Computed values

| Compound | Space group | Functional | Result |
|---|---|---|---|
| Al4Te2SeS | P31m | PET-MAD-S 1.6+D3(BJ) (machine-learned potential) | shear modulus (Hill average) 15.29 GPa; Young's modulus (Hill average) 37.74 GPa; highest zone-centre vibration of the computed cell 452.7 cm⁻¹; energy relative to the P3m1 order -4.018 meV/atom; Poisson's ratio (Hill average) 0.234 |
| KCuCl2 | P4/mmm | SevenNet-l3i5 (machine-learned potential) | shear modulus (Hill average) 12.17 GPa; Young's modulus (Hill average) 31.76 GPa; elastic constant C11 43.18 GPa; elastic constant C12 27.03 GPa; elastic constant C13 12.25 GPa; elastic constant C33 55.35 GPa |
| B2NP | Cm | SevenNet-0+D3(BJ) (machine-learned potential) | shear modulus (Hill average) 79.17 GPa; Young's modulus (Hill average) 202.5 GPa; Poisson's ratio (Hill average) 0.279; longitudinal speed of sound in a polycrystal 9.260 km/s; transverse speed of sound in a polycrystal 5.126 km/s; elastic Debye temperature 812.1 K |
| calcite-type AlBO3 | - | PET-OMat-S (machine-learned potential) | shear modulus (Hill average) 125.7 GPa; Young's modulus (Hill average) 311.6 GPa; elastic constant C11 471.4 GPa; elastic constant C12 139.3 GPa; elastic constant C13 85.98 GPa; elastic constant C33 294.1 GPa |